HSE06 on r2SCAN geometries run on non-crystalline Ga-Zn oxide of metal composition Ga:Zn = 1:2, O atom (bonded to 1 Ga and 2 Zn; 3.69 Å from the defect) at an O vacancy (charge +2; the missing O was bonded to 2 Ga and 2 Zn; nearest metals Zn at 2.1 Å, Ga at 2.2 Å, Ga at 2.5 Å, Zn at 2.6 Å and Zn at 3.1 Å) (remark: such values missed their lab check; a learned potential made the glass; includes a lasting rearrangement of the glass) finished: C_Q(¹⁷O) = 5.19 MHz